{"formula": "a-(SiO₂)₀.₅₉₂(La₂O₃)₀.₁₂₄(TiO₂)₀.₂₂₅(Al₂O₃)₀.₀₅₉", "xc": "r2SCAN+rVV10", "remark": "a learned potential made the glass; this method failed its lab check; its conductivities tend to be low", "Allen-Feldman thermal conductivity at room temperature [W/m-K]": 0.747, "thermal diffusivity (300 K) [mm²/s]": 0.370}
{"formula": "amorphous Si75Zr25 oxide", "xc": "r2SCAN+rVV10", "remark": "a learned potential made the glass; this method failed its lab check; its conductivities tend to be low", "Allen-Feldman thermal conductivity at room temperature [W/m-K]": 0.737, "thermal diffusivity (300 K) [mm²/s]": 0.416}
{"formula": "a-Si₀.₅₄Zr₀.₂₅Al₀.₂₁O₀.₇₄N₀.₇₇", "xc": "r2SCAN+rVV10", "remark": "a learned potential made the glass; this method failed its lab check; its conductivities tend to be low", "Allen-Feldman thermal conductivity at room temperature [W/m-K]": 0.989, "thermal diffusivity (300 K) [mm²/s]": 0.462}
{"formula": "a-(Al₂O₃)₀.₅₁(La₂O₃)₀.₃₃(Ta₂O₅)₀.₁₆", "xc": "r2SCAN+rVV10", "remark": "a learned potential made the glass; this method failed its lab check; its conductivities tend to be low", "Allen-Feldman thermal conductivity at room temperature [W/m-K]": 0.789, "thermal diffusivity (300 K) [mm²/s]": 0.353}
{"formula": "a-Ge₁₀Se₅₇S₃₃ (at.%)", "xc": "r2SCAN+rVV10", "remark": "a learned potential made the glass; this method failed its lab check; its conductivities tend to be low", "Allen-Feldman thermal conductivity at room temperature [W/m-K]": 0.127, "thermal diffusivity (300 K) [mm²/s]": 0.0976}
{"formula": "a-Sb₄₀Se₄₇S₁₃ (at.%)", "xc": "r2SCAN+rVV10", "remark": "a learned potential made the glass; this method failed its lab check; its conductivities tend to be low", "Allen-Feldman thermal conductivity at room temperature [W/m-K]": 0.184, "thermal diffusivity (300 K) [mm²/s]": 0.138}
{"formula": "amorphous Al oxynitride with 43% N", "xc": "r2SCAN+rVV10", "remark": "a learned potential made the glass; this method failed its lab check; its conductivities tend to be low", "Allen-Feldman thermal conductivity at room temperature [W/m-K]": 1.60, "thermal diffusivity (300 K) [mm²/s]": 0.669}
{"formula": "a-Mg₀.₅Si₀.₅O₀.₇₅N₀.₅", "xc": "r2SCAN+rVV10", "remark": "a learned potential made the glass; this method failed its lab check; its conductivities tend to be low", "Allen-Feldman thermal conductivity at room temperature [W/m-K]": 1.23, "thermal diffusivity (300 K) [mm²/s]": 0.536}
{"formula": "a-(Nb₂O₅)₀.₅₇₄(SiO₂)₀.₃₆₁(Ta₂O₅)₀.₀₆₆", "xc": "r2SCAN+rVV10", "remark": "a learned potential made the glass; the cells have voids; this method failed its lab check; its conductivities tend to be low", "Allen-Feldman thermal conductivity at room temperature [W/m-K]": 0.738, "thermal diffusivity (300 K) [mm²/s]": 0.369}
{"formula": "a-ZnO–SnO₂ (64 mol% ZnO, 36 mol% SnO₂)", "xc": "r2SCAN+rVV10", "remark": "a learned potential made the glass; this method failed its lab check; its conductivities tend to be low", "Allen-Feldman thermal conductivity at room temperature [W/m-K]": 0.815, "thermal diffusivity (300 K) [mm²/s]": 0.304}
{"formula": "a-(WO₃)₀.₄(PbO)₀.₂₂(TeO₂)₀.₃₈", "xc": "r2SCAN+rVV10", "remark": "a learned potential made the glass; this method failed its lab check; its conductivities tend to be low", "Allen-Feldman thermal conductivity at room temperature [W/m-K]": 0.418, "thermal diffusivity (300 K) [mm²/s]": 0.213}
{"formula": "a-(SiO₂)₀.₈₂(La₂O₃)₀.₀₆(MgO)₀.₀₈₇(K₂O)₀.₀₃₃", "xc": "r2SCAN+rVV10", "remark": "a learned potential made the glass; this method failed its lab check; its conductivities tend to be low", "Allen-Feldman thermal conductivity at room temperature [W/m-K]": 0.774, "thermal diffusivity (300 K) [mm²/s]": 0.420}
{"formula": "amorphous Sb37Ga17Te40Se6", "xc": "r2SCAN+rVV10", "remark": "a learned potential made the glass; this method failed its lab check; its conductivities tend to be low", "Allen-Feldman thermal conductivity at room temperature [W/m-K]": 0.143, "thermal diffusivity (300 K) [mm²/s]": 0.117}
{"formula": "amorphous Si58N33O9 at 2.595 g/cm³", "xc": "r2SCAN+rVV10", "remark": "a learned potential made the glass; this method failed its lab check; its conductivities tend to be low", "Allen-Feldman thermal conductivity at room temperature [W/m-K]": 0.906, "thermal diffusivity (300 K) [mm²/s]": 0.487}
{"formula": "a-Hf₀.₅₄Si₀.₄₆O₀.₈N₀.₈", "xc": "r2SCAN+rVV10", "remark": "a learned potential made the glass; this method failed its lab check; its conductivities tend to be low", "Allen-Feldman thermal conductivity at room temperature [W/m-K]": 0.689, "thermal diffusivity (300 K) [mm²/s]": 0.305}
{"formula": "a-(Al₂O₃)₀.₆(TeO₂)₀.₄", "xc": "r2SCAN+rVV10", "remark": "a learned potential made the glass; this method failed its lab check; its conductivities tend to be low", "Allen-Feldman thermal conductivity at room temperature [W/m-K]": 0.960, "thermal diffusivity (300 K) [mm²/s]": 0.418}
{"formula": "a-Sb₃₉Te₁₄Se₂₈S₁₉ (at.%)", "xc": "r2SCAN+rVV10", "remark": "a learned potential made the glass; this method failed its lab check; its conductivities tend to be low", "Allen-Feldman thermal conductivity at room temperature [W/m-K]": 0.172, "thermal diffusivity (300 K) [mm²/s]": 0.133}
{"formula": "amorphous Ge28Sb16Te29Se27", "xc": "r2SCAN+rVV10", "remark": "a learned potential made the glass; this method failed its lab check; its conductivities tend to be low", "Allen-Feldman thermal conductivity at room temperature [W/m-K]": 0.150, "thermal diffusivity (300 K) [mm²/s]": 0.116}
{"formula": "a-SiO₀.₉N₀.₇₃", "xc": "r2SCAN+rVV10", "remark": "a learned potential made the glass; this method failed its lab check; its conductivities tend to be low", "Allen-Feldman thermal conductivity at room temperature [W/m-K]": 1.07, "thermal diffusivity (300 K) [mm²/s]": 0.572}
{"formula": "a-Sb₃₀P₈Te₆₂ (at.%)", "xc": "r2SCAN+rVV10", "remark": "a learned potential made the glass; this method failed its lab check; its conductivities tend to be low", "Allen-Feldman thermal conductivity at room temperature [W/m-K]": 0.159, "thermal diffusivity (300 K) [mm²/s]": 0.136}
{"formula": "a-In₂O₃–SnO₂ (66.7 mol% In₂O₃, 33.3 mol% SnO₂)", "xc": "r2SCAN+rVV10", "remark": "a learned potential made the glass; this method failed its lab check; its conductivities tend to be low", "Allen-Feldman thermal conductivity at room temperature [W/m-K]": 0.782, "thermal diffusivity (300 K) [mm²/s]": 0.318}
{"formula": "a-ZnO–SnO₂ (55 mol% ZnO, 45 mol% SnO₂)", "xc": "r2SCAN+rVV10", "remark": "a learned potential made the glass; this method failed its lab check; its conductivities tend to be low", "Allen-Feldman thermal conductivity at room temperature [W/m-K]": 0.817, "thermal diffusivity (300 K) [mm²/s]": 0.310}
{"formula": "a-Si₀.₇₃Al₀.₂₇O₀.₆₁N₀.₈₄", "xc": "r2SCAN+rVV10", "remark": "a learned potential made the glass; this method failed its lab check; its conductivities tend to be low", "Allen-Feldman thermal conductivity at room temperature [W/m-K]": 1.27, "thermal diffusivity (300 K) [mm²/s]": 0.604}
{"formula": "a-Si₀.₆₃Mg₀.₃₇O₀.₉₉N₀.₄₃", "xc": "r2SCAN+rVV10", "remark": "a learned potential made the glass; this method failed its lab check; its conductivities tend to be low", "Allen-Feldman thermal conductivity at room temperature [W/m-K]": 1.11, "thermal diffusivity (300 K) [mm²/s]": 0.511}
{"formula": "a-(ZrO₂)₀.₆₆₇(Bi₂O₃)₀.₂₆₇(Nb₂O₅)₀.₀₆₇", "xc": "r2SCAN+rVV10", "remark": "a learned potential made the glass; this method failed its lab check; its conductivities tend to be low", "Allen-Feldman thermal conductivity at room temperature [W/m-K]": 0.712, "thermal diffusivity (300 K) [mm²/s]": 0.314}
{"formula": "a-Ge₃₄Te₅₃Se₁₃ (at.%)", "xc": "r2SCAN+rVV10", "remark": "a learned potential made the glass; this method failed its lab check; its conductivities tend to be low", "Allen-Feldman thermal conductivity at room temperature [W/m-K]": 0.140, "thermal diffusivity (300 K) [mm²/s]": 0.114}
{"formula": "amorphous Al49La34Ba17 oxide", "xc": "r2SCAN+rVV10", "remark": "a learned potential made the glass; this method failed its lab check; its conductivities tend to be low", "Allen-Feldman thermal conductivity at room temperature [W/m-K]": 0.688, "thermal diffusivity (300 K) [mm²/s]": 0.338}
{"formula": "a-As₁₅Se₈₅ (at.%)", "xc": "r2SCAN+rVV10", "remark": "a learned potential made the glass; this method failed its lab check; its conductivities tend to be low", "Allen-Feldman thermal conductivity at room temperature [W/m-K]": 0.134, "thermal diffusivity (300 K) [mm²/s]": 0.104}
{"formula": "a-Ge₃₀Si₂₈Se₄₂ (at.%)", "xc": "r2SCAN+rVV10", "remark": "a learned potential made the glass; this method failed its lab check; its conductivities tend to be low", "Allen-Feldman thermal conductivity at room temperature [W/m-K]": 0.223, "thermal diffusivity (300 K) [mm²/s]": 0.153}
{"formula": "a-(La₂O₃)₀.₅(Nb₂O₅)₀.₃₇(Ta₂O₅)₀.₁₃", "xc": "r2SCAN+rVV10", "remark": "a learned potential made the glass; this method failed its lab check; its conductivities tend to be low", "Allen-Feldman thermal conductivity at room temperature [W/m-K]": 0.703, "thermal diffusivity (300 K) [mm²/s]": 0.319}
{"formula": "amorphous Sb49Ge19Te32", "xc": "r2SCAN+rVV10", "remark": "a learned potential made the glass; this method failed its lab check; its conductivities tend to be low", "Allen-Feldman thermal conductivity at room temperature [W/m-K]": 0.165, "thermal diffusivity (300 K) [mm²/s]": 0.131}
{"formula": "a-Al₀.₈₂Si₀.₁₈O₀.₆₄N₀.₆₄", "xc": "r2SCAN+rVV10", "remark": "a learned potential made the glass; this method failed its lab check; its conductivities tend to be low", "Allen-Feldman thermal conductivity at room temperature [W/m-K]": 1.50, "thermal diffusivity (300 K) [mm²/s]": 0.639}